Computed values

Crystal & Space group & Functional & Real part of the dielectric function at 633 nm & Imaginary part of the dielectric function at 633 nm \\
\hline
BiNi2Te2 & P63/mmc & r²SCAN+rVV10 & -4.3 & 20 \\